Simulation summary

r2SCAN+U with independent particles and HSE06's gap, where absorption reaches 1 per μm gives triclinic NaLiCa₂Mn₂V₄(PO₄)₆ in P1 (gap: HSE06, wavelength: 589, thickness: 500) (remark: 0.45 eV above the gap) a photon energy at α = 1 × 10⁴ cm⁻¹ of 3.65 eV. r2SCAN with independent particles and G0W0's gap, where absorption reaches 1 per μm predicts that zinc blende GaAs in F-43m (gap: G0W0, wavelength: 589, thickness: 500) has a photon energy at α = 1 × 10⁴ cm⁻¹ of 1.52 eV.